DFT results

[r2SCAN+rVV10] CrO₄Ta(110) slab [I4₁md], 9.3 Å thick film: E_vac − E_VBM = 6.79 eV